* SrRhGa (space group P4/nmm, #129), (001) in-plane biaxial strain of -0.75%: OFR2 density of states within about 0.2 eV of the Fermi level 0.318 states/eV per atom, energy relative to the unstrained cell 1.741 meV/atom, mean in-plane stress, positive in tension -0.883 GPa
* Ca2La4Sn2AsN (space group I4/mmm): DFT (PBEsol) density of states within about 0.2 eV of the Fermi level 0.613 states/eV per atom
* CaPd2Ge2 (space group I4/mmm, #139): DFT (PBEsol) density of states within about 0.2 eV of the Fermi level 0.521 states/eV per atom, Drude plasma energy (mean over directions) 5.363 eV, Drude plasma energy (in the basal plane) 5.214 eV, Drude plasma energy (along c) 5.648 eV, resistivity times mean free path, ρλ (mean over directions) 10.95 10⁻¹⁶ Ω m², resistivity times mean free path, ρλ (in the basal plane) 10.58 10⁻¹⁶ Ω m²
* Zr3Cu3SiGe2 (space group P-62m, #189): r2SCAN+D3(BJ) density of states within about 0.2 eV of the Fermi level 0.503 states/eV per atom
* EuC2 (space group I4/mmm): DFT (PBEsol) density of states within about 0.2 eV of the Fermi level 2.200 states/eV per atom, mean Fermi velocity 0.702 10⁵ m/s, spin polarisation near the Fermi level 94.32 %, largest spin moment on one atom 6.416 μB
* CdPb4S2Se3 (space group Imm2), on the lattice of CdHg4S2Se3: DFT (PBEsol) density of states within about 0.2 eV of the Fermi level 0.159 states/eV per atom
* TaMoN2 (space group Pmn21, #31): WC density of states within about 0.2 eV of the Fermi level 0.531 states/eV per atom
* Hf2CrIn (space group P4/mmm, #123), uniaxially strained by +1.6% along [100]: hybrid DFT (HSE06) density of states within about 0.2 eV of the Fermi level 0.364 states/eV per atom, mean Fermi velocity 4.604 10⁵ m/s, energy relative to the unstrained cell 2.671 meV/atom, uniaxial stress, positive in tension 2.708 GPa
* BaCu2Sn (space group R-3m), on the lattice of BaAu2Sn: rev-vdW-DF2 density of states within about 0.2 eV of the Fermi level 0.345 states/eV per atom, mean Fermi velocity 6.304 10⁵ m/s
* TiRuPdGa (space group I-4m2, #119), in the ZrRuPdGa lattice: PBEsol+SOC density of states within about 0.2 eV of the Fermi level 0.368 states/eV per atom, mean Fermi velocity 5.040 10⁵ m/s
* Nb2GaP (space group R-3m): OFR2 density of states within about 0.2 eV of the Fermi level 0.585 states/eV per atom, mean Fermi velocity 4.145 10⁵ m/s
* HfZr2 (space group P6/mmm, #191), (0001) in-plane biaxial strain of -0.5%: HSE03 density of states within about 0.2 eV of the Fermi level 0.567 states/eV per atom, mean Fermi velocity 3.675 10⁵ m/s, energy relative to the unstrained cell 0.845 meV/atom, mean in-plane stress, positive in tension -1.238 GPa
* cubic perovskite BaNbO3 (space group Pm-3m), at 15 GPa: PBEsol+SOC density of states within about 0.2 eV of the Fermi level 0.223 states/eV per atom
* Pd4CuGaAs (space group P4/mmm): hybrid DFT (HSE06) (remark: doubtful) density of states within about 0.2 eV of the Fermi level 0.379 states/eV per atom
* NiZn2 (space group P-3m1, #164): DFT (PBEsol) density of states within about 0.2 eV of the Fermi level 0.606 states/eV per atom, mean Fermi velocity 4.850 10⁵ m/s
* LuCu4In (space group F-43m): DFT-LDA density of states within about 0.2 eV of the Fermi level 0.105 states/eV per atom
* Cu2CrO2 (space group P-3m1, #164): hybrid DFT (HSE06) (remark: not the ground state) density of states within about 0.2 eV of the Fermi level 0.184 states/eV per atom, spin polarisation near the Fermi level 57.32 %, largest spin moment on one atom 2.586 μB
* Sr2BaCd (space group P4mm): hybrid DFT (HSE06) density of states within about 0.2 eV of the Fermi level 1.064 states/eV per atom, mean Fermi velocity 2.296 10⁵ m/s
* GeSi5C2 (space group Pmm2, #25), uniaxially strained by +3.6% along [100]: AM05 density of states within about 0.2 eV of the Fermi level 0.157 states/eV per atom, energy relative to the unstrained cell 3.882 meV/atom, uniaxial stress, positive in tension 3.641 GPa
* cubic Pt3Al, (110) in-plane biaxial strain of -1.6%: hybrid DFT (HSE06) density of states within about 0.2 eV of the Fermi level 0.525 states/eV per atom, mean Fermi velocity 4.702 10⁵ m/s, energy relative to the unstrained cell 9.397 meV/atom, mean in-plane stress, positive in tension -6.541 GPa
* Al5N4 (space group R-3m, #166): rVV10 density of states within about 0.2 eV of the Fermi level 0.043 states/eV per atom
* TaPt3Zn2 (space group P4/mmm, #123), in the VPt3Zn2 lattice: DFT (PBEsol) density of states within about 0.2 eV of the Fermi level 0.315 states/eV per atom
* Y2PtCu (space group Fm-3m, #225), in the Y2PtAg lattice: hybrid DFT (HSE06) density of states within about 0.2 eV of the Fermi level 0.495 states/eV per atom, mean Fermi velocity 7.279 10⁵ m/s
* TiAgB (space group Cmcm, #63), (100) in-plane biaxial strain of +1.2%: DFT (r2SCAN) density of states within about 0.2 eV of the Fermi level 0.421 states/eV per atom, energy relative to the unstrained cell 2.870 meV/atom, mean in-plane stress, positive in tension 2.777 GPa
* TiSn2 (space group I4/mmm, #139): r2SCAN+rVV10+SOC density of states within about 0.2 eV of the Fermi level 0.991 states/eV per atom, mean Fermi velocity 4.231 10⁵ m/s
* Zr2TiZn (space group P42/mmc), on the lattice of Zr2TiAu: DFT-LDA density of states within about 0.2 eV of the Fermi level 1.054 states/eV per atom
* η-AuSn4 (space group Ccce, #68), (010) in-plane biaxial strain of -1.6%: DFT-LDA density of states within about 0.2 eV of the Fermi level 0.447 states/eV per atom
* Au2Sn (space group P4/nmm, #129): vdW-DF-cx density of states within about 0.2 eV of the Fermi level 0.321 states/eV per atom
* AgIrCuAl3 (space group P2/m, #10): DFT (PBEsol) density of states within about 0.2 eV of the Fermi level 0.364 states/eV per atom, shear modulus (Hill average) 57.69 GPa, Young's modulus (Hill average) 149.6 GPa, Drude plasma energy (mean over directions) 6.027 eV, resistivity times mean free path, ρλ (mean over directions) 11.87 10⁻¹⁶ Ω m², Poisson's ratio (Hill average) 0.297
* SrMgZnGa2 (space group I-4m2, #119), under 1 GPa: hybrid DFT (HSE06) density of states within about 0.2 eV of the Fermi level 0.380 states/eV per atom
* A15 Nb3Au, (111)-plane biaxial strain: +3%, cell clamped out of plane: DFT-LDA density of states within about 0.2 eV of the Fermi level 1.471 states/eV per atom, energy relative to the unstrained cell 40.29 meV/atom, mean in-plane stress, positive in tension 11.73 GPa
* LaCuTe (space group P-6m2): AM05+SOC density of states within about 0.2 eV of the Fermi level 0.227 states/eV per atom